{"formula": "gas-phase dissociation B(OEt)⁺ → B + OEt⁺ (rearranged)", "xc": "ωB97M-V//ωB97X-D3(BJ)", "remark": "not checked against measurements", "dissociation energy at 0 K [eV]": 3.73}
{"formula": "Mo (molybdenum)", "sg": "Im-3m", "case": "one-dimensional strain normal to (111), laterally clamped", "xc": "r2SCAN", "remark": "past the first instability in r2SCAN", "distance between the Mo-Mo neighbours that the load stretches most (at 15% tensile strain) [Å]": 3.139, "distance between the Mo-Mo neighbours that the load stretches most (at 18% tensile strain) [Å]": 3.220, "distance between the Mo-Mo neighbours that the load stretches most (at 21% tensile strain) [Å]": 3.302, "distance between the Mo-Mo neighbours that the load stretches most (at 24% tensile strain) [Å]": 3.384, "distance between the Mo-Mo neighbours that the load stretches most (at 27% tensile strain) [Å]": 3.466, "distance between the Mo-Mo neighbours that the load stretches most (at 30% tensile strain) [Å]": 3.548}
{"formula": "gas-phase ligand exchange Ru(dmpd)2 + Al(CH3)3 → Ru(dmpd)(CH3) + Al(dmpd)(CH3)2", "case": "dmpd: 2,4-dimethylpentadienyl", "xc": "PW6B95-D3(BJ)//ωB97X-D3(BJ)", "remark": "not checked against measurements", "reaction enthalpy at 298 K [kJ/mol]": 212.9}
{"formula": "H-covered Ir(100) at a coverage of 27.2 H atoms/nm², starting from the clean surface", "case": "removal of one surface atom as Ir(g), 1.18 nm² slab cell", "xc": "r2SCAN+rVV10", "remark": "not checked against measurements; an upper bound", "removal energy (at the easiest site found, with any ligands taken from the surface) [eV]": 8.73}
{"formula": "amorphous Si3N4 with 4.3 NH2 and 4.3 NH per nm²", "case": "reaction N-H* + Hf(MeCp)2Me2 → N-Hf(MeCp)2Me* + CH4 (Hf(MeCp)2Me2 = dimethylbis(methylcyclopentadienyl)hafnium) at a full inhibitor layer of acetic acid (bound by AcOH + NH2* → C2H3O2* + NH3; 4.3 per nm²), less one molecule per cell,, 1.16 nm² cell", "xc": "rev-vdW-DF2//r2SCAN+rVV10", "remark": "not checked against measurements; its edge-sharing tetrahedra may be unusually reactive; one patch of a glass that a learned potential made; the slab has a lower form", "transition-state energy (relative to the separated reactants) [eV]": 1.03, "shift of the transition-state energy by the inhibitor (inhibited less uninhibited surface, each at its best site) [eV]": 0.79, "reaction energy (from the separated reactants to the adsorbed products) [eV]": -0.60, "reaction energy (from the separated reactants to the separated products) [eV]": -0.40}
{"formula": "monoclinic HfO2", "sg": "P21/c", "case": "Ba on Hf's site, net spin 0 μB at charge 0 and 1 μB at charge -1", "xc": "HISS", "remark": "one charge is never the lowest (negative U); this method missed its lab check", "transition level above valence band (0/-1) [eV]": 2.25, "transition level below conduction band (0/-1) [eV]": 4.33}
{"formula": "α-cristobalite SiO2(101) with a single-silanol density of 4.9 × 10^14 cm⁻²", "case": "etch step (*NH)3SiF + H2O(g) → (*NH)2SiF(OH) + *NH2 (H2O breaking the Si-N back bond; NH in place of three of the site's O neighbours), 1.63 nm² slab cell", "xc": "r2SCAN+rVV10", "zero-point correction to the activation barrier (from the adsorbed state) [eV]": -0.09, "zero-point correction to the transition-state energy (relative to the separated reactants) [eV]": 0.03, "zero-point correction to the adsorption energy before reaction [eV]": 0.11, "zero-point correction to the reaction energy (from the separated reactants to the product) [eV]": 0.12}
{"formula": "amorphous InGaZnO4 (cooled at 270 K/ps)", "case": "Zn atom (bonded to 4 O at 1.92 to 2.06 Å), defect-free, quenched sample 1", "xc": "LAK on r2SCAN geometries", "remark": "such values missed their lab check; a learned potential made the glass", "quadrupole coupling C_Q of ⁶⁷Zn [MHz]": 18.2}